Calculated properties

## Na9TaV2Te12 [P3m1]
r²SCAN+D3(BJ)-ATM results
remark: doubtful: the cell and its end members may not have kept one structure
energy of mixing from Na3VTe4 and Na3TaTe4 in the I-43m structure: 0.969 meV/atom